DFT results

- L12 Cu$_{3}$Au in Pm-3m: LAK (remark: not checked against measurements) A$_{FS}$ (sum of spin-up and spin-down) 34.2 Å⁻², average Fermi velocity 11.1 ×10⁵ m/s, DOS at E$_{F}$ 0.265 states/(eV atom)
- wz-Al$_{0.83}$Sc$_{0.17}$N with a cation-site Lu concentration of 12.5%, fully relaxed, single Al$_{34}$Sc$_{8}$Lu$_{6}$N$_{48}$ SQS: r2SCAN+rVV10 ECN(Al) 4.0, average first-shell bond length of Al 1.908 angstrom, ECN(Lu) 4.1, average first-shell bond length of Lu 2.152 angstrom, ECN(Sc) 3.9, average first-shell bond length of Sc 2.078 angstrom
- β-phase Si$_{3}$N$_{4}$ (0001) surface with areal densities of 6.0 NH$_{2}$/nm² and 6.0 NH/nm², band of the antisymmetric N-H stretch of weakly hydrogen-bonded NH2 bonded to Si (one mode per cell) at the reacting site after the step N-H* + SiMe3Cl → N-SiMe2Cl* + CH4, cell covering 1.5 square nanometres: HSE06-D3(BJ) (remark: such values missed their lab check in r2SCAN+rVV10; the product may have lower forms) band position (harmonic approximation) 3629 cm-1
- clean (110) facet of W, reaction HfCp(NMe2)3 → Hf(NMe2)3* + C5H5* (HfCp(NMe2)3 = (cyclopentadienyl)tris(dimethylamido)hafnium), lateral cell area 1.13 nm², under 10 Pa of gas: transition-state theory on rev-vdW-DF2//r2SCAN+rVV10 (remark: this method missed its lab check on sticking probabilities; a higher saddle may lie on the way; crowded by its periodic images; the adsorbed molecule has a nearly broken bond; the saddle may be that of another motion; with estimated vibrations) decadic logarithm of the rate coefficient in s⁻¹ for reaction out of the adsorbed state at 250 °C -1.7
- Sc-substituted rutile TiO$_{2}$ (8-f.u. supercell, 2 Sc_Ti, 1 oxygen vacancy), lowest arrangement found, (110) film clamped to the lattice of IrO2, space group Imm2, the ideal rutile cell's axes a ≤ b: PBEsol (remark: the same calculation in PBEsol on the r2SCAN+rVV10 structure missed its lab check; for one orientation of the dopants) high-frequency dielectric constant along a 5.70, electronic dielectric constant ε$_{∞}$ along b 5.70, high-frequency dielectric constant along c 6.29
- heavily silicon-doped GaN (P63mc, 6.25% of the nitrogen replaced, 2.7×10²¹ dopant atoms/cm³), neutral dopants on a regular lattice, r2SCAN cell of the dopant-free crystal, SOC off: r2SCAN (remark: not checked against measurements; the valence band edge is ill-defined) calculated mean energy of the third-lowest minority-spin impurity band in the gap (above the valence band edge) 1.51 eV, calculated bottom of the third-lowest minority-spin impurity band in the gap (above the valence band edge) 0.77 eV, calculated top of the third-lowest minority-spin impurity band in the gap (above the valence band edge) 2.09 eV, filling of the third-lowest minority-spin impurity band in the gap 39 %, share on Si of the third-lowest minority-spin impurity band in the gap 25 %, share on Si's neighbors of the third-lowest minority-spin impurity band in the gap 34 %
- InGaZnO$_{4}$ with an amorphous structure, O atom (bonded to 1 In and 2 Ga; to 2 In and 2 Ga without the defect; 2.78 Å from the defect) at interstitial H (charge -1; as a hydroxyl; nearest metals Zn at 2.3 Å, Ga at 2.4 Å, Zn at 2.6 Å, Ga at 2.7 Å and Zn at 2.7 Å): r2SCAN (remark: such values missed their lab check; a learned potential made the glass; the structure isn't a minimum in HSE06; it may ionize in a larger cell; metals trap two of the electrons, and in HSE06 such forms are almost never as stable as charge +1; includes a lasting rearrangement of the glass) NQCC C_Q for ¹⁷O 4.03 MHz, electric-field-gradient (EFG) asymmetry η 0.27
- α-AlF$_{3}$ in R-3c, oxygen at an interstitial site: r2SCAN with HSE06 band edges (remark: a lower state may be missing) E$_{ZPL}$ (hole capture, initial charge -1) 6.02 eV, lattice reorganization energy λ (h⁺ capture, initial q = -1) 3.04 eV, mean phonon energy ħω for hole capture at q = -1 54 meV, lower-bound estimate of the Huang–Rhys parameter S for hole trapping in charge state -1 56.0, classical barrier height E$_{b}$ for nonradiative h⁺ capture at q = -1 0.73 eV, emission linewidth at 300 K for hole capture by the -1 charge state 1.08 eV
- amorphous-phase HfO$_{2}$, one Ar atom, most favorable site in one cell, center to nearest glass atom 2.24 Å before insertion, shortest contact after insertion 2.58 Å for Ar–O: r2SCAN on r2SCAN+rVV10 geometries (remark: not checked against measurements; a learned potential made the glass) insertion energy (from the gas phase, negative when bound) 1.77 eV
- Al(CH$_{3}$)Cl$_{2}$/Cu(111) adsorption system: detailed balance with unit sticking on optB88-vdW//rev-vdW-DF2 (remark: the same calculation in rev-vdW-DF2 missed its lab check on binding energies) base-10 logarithm of the desorption rate constant in s⁻¹ at 200 °C 4.2, base-10 logarithm of the desorption rate constant in s⁻¹ at 300 °C 6.3, base-10 logarithm of the desorption rate constant in s⁻¹ at 400 °C 7.8
- 180° DW on (010) in o-ZrO$_{2}$ (Pca21), with the tetragonal pattern reversed and the polar layers in register, which is locally Pbca: LDA on r2SCAN+rVV10 geometries (remark: not checked against measurements) domain wall energy density -26.7 mJ/m², wall-migration energy barrier for a single step of the entire wall, with O moving across the cation plane 198.1 mJ/m²
- hafnon (HfSiO$_{4}$), missing silicon atom, total spin moment of 2 μB in the -2 charge state and 1 μB in the -3 charge state: r2SCAN (remark: one charge is never the lowest (negative U); the spin is unsure; such energies were too low in their lab check) vertical optical emission energy, conduction band to defect, charge -2 before capture 2.99 eV, vertical optical transition energy for electron ionization at q = -3 5.12 eV, photon energy of vertical emission on hole capture at charge -3, if radiative 0.87 eV, vertical valence-band-to-defect transition energy, initial charge -2 3.01 eV
- CHNH$_{2}$* dissociation to NH$_{2}$* + CH* on Al$_{3}$Ti(110)-Al: optB88-vdW//rev-vdW-DF2 (remark: the same calculation in rev-vdW-DF2 missed its lab check) E$_{TS}$ − E$_{IS}$, with the adsorbed reactant as initial state 0.52 eV
- V_O in a-In-Ga-Zn-O (In:Ga:Zn = 1:3:2), N = 168 atoms, sample 6: HSE06 (relaxed in HSE06) (remark: a learned potential made the glass; not checked against measurements; the RPA puts such levels lower in energy) defect level +2/0 below E$_{C}$ (positive = below the CBM), with each charge state at its minimum-energy site 0.15 eV
- solid Rh(C8H8)(C5H5) (C8H8 has SMILES C1=CC=CC=CC=C1), molecular crystal, space group P21/c, Z = 4 in the primitive cell, hypothetical structure based on the Co analogue: rev-vdW-DF2 average Rh–C bond length 2.197 angstrom, minimum intermolecular C–H distance 2.60 angstrom, shortest H···H contact between neighboring molecules 2.17 angstrom, shortest C···C contact between neighboring molecules 3.50 angstrom, minimum intermolecular Rh–C distance 4.09 angstrom
- a single Au adatom on one layer of pseudomorphic Au on Ru(0001): transition-state theory on PBEsol with r2SCAN+rVV10's prefactor (remark: not checked against measurements; the added element's arrangement is assumed) site-to-site jump frequency per path along the easiest direction at 25 °C 2.7e+10 s⁻¹
- CdTe in F-43m, slip by 1/2[1-10] on the (111) plane, shuffle-type slip, 2×10²⁰ e⁻/cm³ of free carriers: LDA on r2SCAN geometries (remark: not checked against measurements) γ$_{usf}$, relaxed parallel as well as perpendicular to the slip plane 383 mJ/m²
- initially bare TiN(100) after substitution of 11.2 N per nm², each by 2 O, removal of one surface atom as TiO2(g), simulation cell with a 0.71 nm² cross-section parallel to the surface: rev-vdW-DF2//r2SCAN+rVV10 (remark: not checked against measurements; a rebuilt layer, which a real surface needn't reach; an upper bound) removal energy at the easiest site found, with any ligands taken from the surface 7.88 eV
- α-cristobalite SiO$_{2}$(101) with 4.9 Q³ silanols/nm², C atom (in C9H24HfN3O3; bonded to H, N, C and O) of the adsorbed product of the step O-Hf(NEtMe)3* + O3 → O-Hf(NEtMe)2(NMeCHMe-OOOH)* (earlier: Hf(NEtMe)4 binds at O-H and loses NEtMe as HNEtMe), adsorbed at an areal density of 0.61/nm²: PBEsol ΔSCF on r2SCAN+rVV10 geometries (remark: its lab check passed, but had no case like this; the product may have lower forms) C 1s binding energy (referenced to the vacuum level of the adsorbate-free surface, calibrated to one measured line) 292.30 eV
- ThCr2Si2-type LaPd$_{2}$As$_{2}$, r²SCAN geometry: HSE06 + Boltzmann transport with a constant mean free path (remark: not checked against measurements) three-axis average of the transverse orbital MR at a field-mean free path product of 100 T nm 0.84 %, three-axis average of the transverse orbital MR at a field-mean free path product of 1000 T nm 21 %, orbital Δρ$_{∥}$/ρ$_{0}$ averaged over three axes at Bℓ = 100 T·nm 0.50 %, orbital Δρ$_{∥}$/ρ$_{0}$ averaged over three axes at Bℓ = 1000 T·nm 11 %
- •N≡Si2Ga center near the Si$_{3}$N$_{4}$ interface with polar GaN surfaces, 1.1 Å into the amorphous Si3N4 from interface 1, the Ga face, (0001), of GaN against Si3N4, total charge 0, reaction: N-H + H′2 → N-H′ + HH′: HSE06 (remark: one path at one site in one model; not checked against measurements) E$_{rel}$ of the initial state (ref. charge-neutral passivated site alone and free H$_{2}$) 0.89 eV, energy of the transition state with respect to a lone neutral passivated site and a free H$_{2}$ molecule 3.84 eV, energy of the reaction end point, taking the isolated charge-neutral passivated site plus H$_{2}$(g) as zero 0.89 eV
- Ag impurity at the Σ9 (114)[1-10] symmetric tilt grain boundary in body-centered cubic Mo, substitutional at a Mo site 1.3 Å from the GB plane, one solute per 0.84 nm²: r2SCAN (remark: this method missed its lab check) segregation energy ΔE$_{seg}$ from a bulk Mo substitutional site (negative if bound) -0.49 eV
- the aqueous conversion of [Ga(OH)2(H2O)4]⁺ (octahedral, singlet) to [Ga(OH)2(H2O)2]⁺ (tetrahedral, singlet), balanced by liquid water: ωB97M-V/SMD//B3LYP-D4 with no outer waters (remark: not checked against measurements) standard Gibbs energy difference (products − reactants) at 25 °C 13.0 kJ/mol
- the reaction NH2* → NH* + H* on Si-terminated CoSi2(111): optB88-vdW//rev-vdW-DF2 (remark: not checked against measurements) energy change of the surface reaction, each species adsorbed on its own 0.75 eV